Crystal; Symmetry; Theory; Volume [Å³/atom]
monoclinic Zr3HfO8; P2/m; r2SCAN+D3(BJ); 13
tetragonal Pt2MgSi; I4/mmm; SCAN+rVV10; 14
tetragonal Ge4S3Se; P4/mmm; r²SCAN; 20
tetragonal Ga3AgAs2Se2; P-4m2; SCAN; 24
tetragonal PdHfSrAs2; I-4m2; PET-OMat-S (machine-learned potential); 23
trigonal ZnCd2MgS4; P3m1; PET-MAD-S 1.6 (machine-learned potential); 23
trigonal TiZrTa2N4; P3m1; vdW-DF3-opt2; 11
cubic AlPtGe; F-43m; GGA-PBEsol; 17